formula & system & theory & remark & result \\
\hline
CH$_2$C(O)CHCCH* on Al/Ru-terminated RuAl(110) & - & rev-vdW-DF2 & - & smallest bond length between C of the adsorbate and Ru of the surface 2.04 Å; smallest bond length between C of the adsorbate and Al of the surface 2.22 Å; smallest bond length between O of the adsorbate and Al of the surface 1.87 Å; smallest bond length between O of the adsorbate and Ru of the surface 2.31 Å; largest C-C bond length inside the adsorbate 1.46 Å; C–O bond length in the adsorbate 1.38 Å \\
C$_2$H$_5$ on C$_2$H$_5$-precovered Ru(0001) (precoverage 4.9 nm⁻²) & supercell area of 1.02 nm² & rev-vdW-DF2 & the layer has a lower arrangement that the search missed & smallest bond length between C of the adsorbate and Ru of the surface 2.17 Å; r$_{max}$(C–H), adsorbate-internal bonds 1.12 Å; d_C–C of the adsorbed species 1.52 Å \\